Simulation summary

* first-order saddle point along the gas-phase abstraction path from SiCl4 + GeH3 to SiCl3 + GeH3Cl, doublet path: ωB97X-D3(BJ) length of the breaking Si–Cl bond 2.37 Å, Si–Cl Mayer BO (bond being broken) 0.67, forming Ge–Cl bond length 2.39 Å, MBO of the forming Ge–Cl bond 0.60
* gas-phase silylation reaction ZrCl4 + Si2Cl6 → Zr(SiCl3)Cl3 + SiCl4: ωB97X-D3(BJ) Si-Cl bond length in the second product (bond formed by the reaction) 2.02 Å, Mayer bond order of the new Si-Cl bond in the second product 1.25, net charge on Si in the second product from Hirshfeld population analysis 0.34 e
* bimolecular gas-phase exchange SiHCl(CH3)2 + Al(CH3)3 → SiH(CH3)3 + Al(CH3)2Cl: ωB97X-D3(BJ) d(Si-Cl) for the reacting bond of reactant 1 2.07 Å, BO_Mayer(Si–Cl) of the reacting bond in reactant 1 1.10, Hirshfeld atomic charge on silicon in reactant 1 0.37 e, Al–C interatomic distance for the bond undergoing reaction in the second reactant 1.96 Å, Mayer bond index for the Al-C bond that reacts in the second reactant 1.05, Hirshfeld charge of the aluminum atom in the second reactant 0.59 e
* transition state of the gas-phase ligand exchange CrO2Cl2 + SiH3N(CH3)2 → CrO2(N(CH3)2)Cl + SiH3Cl, singlet path: ωB97X-D3(BJ) forming Si–Cl bond length 2.19 Å, MBO of the forming Si–Cl bond 0.79
* transition state for gas-phase addition of SiH2Cl2 to RuOF4 to form Ru(SiH2ClO)ClF4, singlet path: ωB97X-D3(BJ) (remark: spin-contaminated) length of the breaking Si–Cl bond 2.35 Å, Si–Cl Mayer BO (bond being broken) 0.62, forming Ru–Cl bond length 2.43 Å, MBO of the forming Ru–Cl bond 0.70, forming Si–O bond length 1.93 Å, MBO of the forming Si–O bond 0.52